Simulation summary

Calculations on Ni8PtPdCo2 (C2/m) with GGA-PBEsol yield an E_f of 0.00 eV atom⁻¹. Calculations on HfSrPbS4 (Cmmm) with r2SCAN+SOC (remark: doubtful: it includes the strain energy of another functional's geometry) yield an E_f of -1.53 eV atom⁻¹. Calculations on Pd4Se7S (P3m1) with rVV10 yield an E_f of -0.27 eV atom⁻¹. With r2SCAN+rVV10, we obtain for SnFeOsZr (P-43m) an E_f of -0.18 eV atom⁻¹. With GGA-PBEsol, we obtain for FrLi2AgS2 (C2/m) an E_f of -0.81 eV atom⁻¹. Calculations on La2FeMoCu2Al10 (C2) with HSE (remark: doubtful: it includes the strain energy of another functional's geometry) yield an E_f of -0.29 eV atom⁻¹. With TM, we obtain for PtLaGe3 (I4mm) (remark: doubtful: it includes the strain energy of another functional's geometry) an E_f of -0.82 eV atom⁻¹. With SCAN+rVV10, we obtain for rock-salt BaPo (remark: doubtful: it includes the strain energy of another functional's geometry) an E_f of -1.69 eV atom⁻¹. With MACE-MPA-0 (machine-learned potential), we obtain for Ni4Yb2As3P (Amm2) an E_f of -0.82 eV atom⁻¹. Calculations on Al2AuAgSc2 (P3) with rMS-RPBEl (remark: doubtful: it includes the strain energy of another functional's geometry) yield an E_f of -0.65 eV atom⁻¹. With r²SCAN, we obtain for Au7Zn2Ga2 (Imm2) an E_f of -0.12 eV atom⁻¹. With GGA-PBEsol, we obtain for Co6Fe5Ge (Immm) an E_f of -0.08 eV atom⁻¹. With OFR2, we obtain for Al3Ag4 (C2/m) (remark: doubtful: it includes the strain energy of another functional's geometry) an E_f of -0.05 eV atom⁻¹. Calculations on AlGaGe2Se2 (P2/m) with r2SCAN+D3(BJ) yield an E_f of -0.51 eV atom⁻¹. With GGA-PBEsol, we obtain for Ba3As (R-3m) an E_f of -0.60 eV atom⁻¹. With HSE, we obtain for Ag3AuLa3 (Imm2) (remark: doubtful: it includes the strain energy of another functional's geometry) an E_f of -0.40 eV atom⁻¹. Calculations on Al3Co2Ti3 (P-62m) with GGA-PBEsol yield an E_f of -0.49 eV atom⁻¹. Calculations on RhCr (P4/mmm) with r²SCAN (remark: doubtful: a missing or small moment may come from starting with too little spin, or none) yield an E_f of 0.11 eV atom⁻¹. Calculations on MoCoGe (Pnma) with PET-OMat-S (machine-learned potential) yield an E_f of -0.16 eV atom⁻¹. Calculations on ZnPtSr2 (P2_1/m) with vdW-DF2 (remark: doubtful: it includes the strain energy of another functional's geometry) yield an E_f of -0.81 eV atom⁻¹. Calculations on In2PdLa3Mg3 (P-62m) with r²SCAN yield an E_f of -0.55 eV atom⁻¹. Calculations on Al3NiPtRu (P4mm) with GGA-PBEsol yield an E_f of -0.80 eV atom⁻¹. Calculations on GaAl3BAs5 (Imm2) with HSE yield an E_f of -0.37 eV atom⁻¹. With MACE-MPA-0 (machine-learned potential), we obtain for orthorhombic CuSrO2 an E_f of -1.86 eV atom⁻¹. With GGA-PBEsol, we obtain for Y2CoIr2Rh (C2/m) an E_f of -0.66 eV atom⁻¹. With MS0, we obtain for In3Al2P5 (C2) (remark: doubtful: it includes the strain energy of another functional's geometry) an E_f of -0.47 eV atom⁻¹. Calculations on AlGa7P4As4 (R3m) with DFT-LDA (remark: doubtful: it includes the strain energy of another functional's geometry) yield an E_f of -0.37 eV atom⁻¹. Calculations on Nb3HfC2N2 (Cm) with optB88-vdW (remark: doubtful: it includes the strain energy of another functional's geometry) yield an E_f of -1.08 eV atom⁻¹. With GGA-PBEsol, we obtain for Zr2ScMg (Pmm2) an E_f of 0.02 eV atom⁻¹. In the lab, Ga2Mg (phase not stated) shows a formation enthalpy of -34.2 kJ/mol (referred to solid Mg and solid Ga). Calculations on Ga2Mg (I4/mmm) with HSE (remark: doubtful: it includes the strain energy of another functional's geometry) yield an E_f of -0.05 eV atom⁻¹. With N12, we obtain for CrMnBa2P4O14 (P1) (remark: doubtful: it includes the strain energy of another functional's geometry) an E_f of -2.40 eV atom⁻¹. Calculations on BaSrS2O8 (P-3m1) with optB86b-vdW (remark: doubtful: it includes the strain energy of another functional's geometry) yield an E_f of -2.38 eV atom⁻¹.